PBEsol (partly with r2SCAN force constants) + T-matrix and Boltzmann transport gives Cl on P's site in zinc-blende GaP (space group F-43m) (neutral, Cl relaxed off the site) (remark: the same calculation in r2SCAN missed its lab check; rough, as an atom is too loosely held to be harmonic) a defect concentration for a 10% reduction in lattice thermal conductivity at 300 K of 6e+17 per cm³ and a defect concentration for a 50% reduction in lattice thermal conductivity at 300 K of 1.3e+19 per cm³.
r2SCAN + T-matrix and Boltzmann transport gives Sn on Sb's site in zinc-blende GaSb (space group F-43m) (charge -1, no free-carrier scattering) (remark: this method missed its lab check on dopants that give free carriers; the defect's scattering is probably a little low) a defect concentration for a 10% reduction in lattice thermal conductivity at 300 K of 9.9e+19 per cm³.
r2SCAN + T-matrix and Boltzmann transport predicts that Cr on Ga's site in α-Ga2O3 (space group R-3c) (neutral, 3 unpaired electrons, averaged over directions) (remark: this method missed its lab check; leaves out scattering by the defect's spin or reorientation) has a defect concentration for a 10% reduction in lattice thermal conductivity at 300 K of 6.4e+20 per cm³.
PBEsol (partly with r2SCAN force constants) + T-matrix and Boltzmann transport predicts that an Al-on-Zn substitution (Al_Zn) in zinc-blende ZnSe (q = +1, no scattering by free electrons or holes) (remark: the same calculation in r2SCAN missed its lab check on dopants that give free carriers; the defect's scattering is probably a little low) has a defect concentration for a 10% reduction in lattice thermal conductivity at 300 K of 1.1e+20 per cm³.
PBEsol (partly with r2SCAN force constants) + T-matrix and Boltzmann transport gives an As-on-O substitution (As_O) in baddeleyite-type HfO2 (O_3c site, defect charge +1, As relaxed to an interstitial-like position next to the vacated site, without scattering by free carriers, averaged over x, y and z) (remark: the same calculation in r2SCAN missed its lab check on dopants that give free carriers; the defect's scattering is probably a little low; the host's anharmonic force constants fit less well than usual) a defect concentration for a 10% reduction in lattice thermal conductivity at 300 K of 1.8e+19 per cm³ and a defect concentration for a 50% reduction in lattice thermal conductivity at 300 K of 2.9e+20 per cm³.
HSE06 (partly with r2SCAN force constants) + T-matrix and Boltzmann transport predicts that a Be-on-Ga substitution (Be_Ga) in ZnInGaO4 (space group R3m, no. 160) (ordered approximant, +1 charged defect, excl. free-carrier scattering, directional avg.) (remark: the same calculation in r2SCAN missed its lab check on dopants that give free carriers; the defect's scattering is probably a little low; the real, disordered material conducts heat much less well) has a defect concentration for a 10% reduction in lattice thermal conductivity at 300 K of 2.4e+19 per cm³ and a defect concentration for a 50% reduction in lattice thermal conductivity at 300 K of 5.9e+20 per cm³.
PBEsol (partly with r2SCAN force constants) + T-matrix and Boltzmann transport predicts that an Ir-on-Ge substitution (Ir_Ge) in zinc-blende Ge0.5Si0.5 (space group F-43m, no. 216) (ordered host, defect in charge state 0, spin 2S = 1) (remark: the same calculation in r2SCAN missed its lab check; leaves out scattering by the defect's spin or reorientation; from a small supercell, whose images affect the defect strongly; the real, disordered material conducts heat much less well) has a defect concentration for a 10% reduction in lattice thermal conductivity at 300 K of 7.4e+17 per cm³ and a defect concentration for a 50% reduction in lattice thermal conductivity at 300 K of 2.2e+19 per cm³.
PBEsol (partly with r2SCAN force constants) + T-matrix and Boltzmann transport gives Fe at an interstitial site (Fe_i) in zinc-blende AlSb (+1 charge state with 3 unpaired e⁻, excluding scattering by free carriers) (remark: the same calculation in r2SCAN missed its lab check on dopants that give free carriers; the defect's scattering is probably a little low; leaves out scattering by the defect's spin or reorientation; sensitive to a small gap between the defect's levels) a defect concentration for a 10% reduction in lattice thermal conductivity at 300 K of 8.5e+18 per cm³ and a defect concentration for a 50% reduction in lattice thermal conductivity at 300 K of 1.3e+20 per cm³.
r2SCAN + T-matrix and Boltzmann transport predicts that a Ge-on-As substitution (Ge_As) in zinc-blende AlAs (+1 charge state with 2 unpaired e⁻, excluding scattering by free carriers) (remark: this method missed its lab check on dopants that give free carriers; the defect's scattering is probably a little low; leaves out scattering by the defect's spin or reorientation; rough, as its electronic state depends on the k-points; sensitive to a small gap between the defect's levels) has a defect concentration for a 10% reduction in lattice thermal conductivity at 300 K of 3e+18 per cm³ and a defect concentration for a 50% reduction in lattice thermal conductivity at 300 K of 3.9e+19 per cm³.
r2SCAN + T-matrix and Boltzmann transport predicts that As on In's site in zinc-blende InP (space group F-43m) (charge +1, 1 unpaired electron, no free-carrier scattering) (remark: this method missed its lab check on dopants that give free carriers; the defect's scattering is probably a little low; leaves out scattering by the defect's spin or reorientation) has a defect concentration for a 10% reduction in lattice thermal conductivity at 300 K of 1.1e+18 per cm³ and a defect concentration for a 50% reduction in lattice thermal conductivity at 300 K of 2.3e+19 per cm³.
PBEsol (partly with r2SCAN force constants) + T-matrix and Boltzmann transport gives a B-on-In substitution (B_In) in w-InN (+1 charge state with 1 unpaired electron, B relaxed away from the lattice site, without free-carrier scattering, orientationally averaged) (remark: the same calculation in r2SCAN missed its lab check on dopants that give free carriers; the defect's scattering is probably a little low; leaves out scattering by the defect's spin or reorientation; from a small supercell, whose images affect the defect strongly; the host's gap nearly or wholly closes in this functional; sensitive to a small gap between the defect's levels) a defect concentration for a 10% reduction in lattice thermal conductivity at 300 K of 3e+18 per cm³ and a defect concentration for a 50% reduction in lattice thermal conductivity at 300 K of 4.6e+19 per cm³.
HSE06 (partly with r2SCAN force constants) + T-matrix and Boltzmann transport gives an Au-on-Zn substitution (Au_Zn) in wurtzite ZnO (defect charge +1, with off-site relaxation of Au, no phonon scattering by electrons or holes, mean over crystal directions) (remark: the same calculation in r2SCAN missed its lab check on dopants that give free carriers; the defect's scattering is probably a little low) a defect concentration for a 10% reduction in lattice thermal conductivity at 300 K of 5.8e+18 per cm³ and a defect concentration for a 50% reduction in lattice thermal conductivity at 300 K of 1.1e+20 per cm³.
HSE06 (partly with r2SCAN force constants) + T-matrix and Boltzmann transport gives Cu at an interstitial site (Cu_i) in cubic diamond (C) (q = -2, 1 unpaired spin, without phonon-carrier scattering) (remark: the same calculation in r2SCAN missed its lab check on dopants that give free carriers; leaves out scattering by the defect's spin or reorientation; from a small supercell, whose images affect the defect strongly) a defect concentration for a 10% reduction in lattice thermal conductivity at 300 K of 7.8e+17 per cm³ and a defect concentration for a 50% reduction in lattice thermal conductivity at 300 K of 1e+19 per cm³.
PBEsol (partly with r2SCAN force constants) + T-matrix and Boltzmann transport gives interstitial Cu in rutile SnO2 (space group P42/mnm) (charge +2, 1 unpaired electron, no free-carrier scattering, averaged over directions) (remark: the same calculation in r2SCAN missed its lab check on dopants that give free carriers; the defect's scattering is probably a little low; leaves out scattering by the defect's spin or reorientation) a defect concentration for a 10% reduction in lattice thermal conductivity at 300 K of 1.4e+19 per cm³ and a defect concentration for a 50% reduction in lattice thermal conductivity at 300 K of 2e+20 per cm³.
HSE06 (partly with r2SCAN force constants) + T-matrix and Boltzmann transport predicts that interstitial Co in 3C-SiC (space group F-43m) (charge -1, no free-carrier scattering) (remark: the same calculation in r2SCAN missed its lab check on dopants that give free carriers; the defect's scattering is probably a little low; may not be converged in the phonon mesh) has a defect concentration for a 10% reduction in lattice thermal conductivity at 300 K of 2.9e+18 per cm³ and a defect concentration for a 50% reduction in lattice thermal conductivity at 300 K of 6.8e+19 per cm³.
PBEsol (partly with r2SCAN force constants) + T-matrix and Boltzmann transport predicts that a Hf-on-Al substitution (Hf_Al) in α-Al2O3 (space group R-3c, no. 167) (defects of charge -1, no scattering by free electrons or holes, mean over crystal directions) (remark: the same calculation in r2SCAN missed its lab check on dopants that give free carriers; the defect's scattering is probably a little low; may not be converged in the phonon mesh) has a defect concentration for a 10% reduction in lattice thermal conductivity at 300 K of 9.9e+18 per cm³ and a defect concentration for a 50% reduction in lattice thermal conductivity at 300 K of 1.7e+20 per cm³.